First-principles data

Calculations on a near-interface Si dangling bond with three Si back-bonds at SiO₂/Si(001) (0.7 Å into the Si from interface 2, total charge 0, reaction: Si-H → bare Si + H in a nearby bond) with RPBE + transition-state theory with a kT/h prefactor (remark: one path at one site in one model; the same calculation in HSE06 missed its lab check) yield a decadic logarithm of the forward rate constant in 1/s, corrected for zero-point energy, at 125 °C of -12.9 and a decadic logarithm of the forward rate constant in 1/s, corrected for zero-point energy, at 400 °C of -2.1.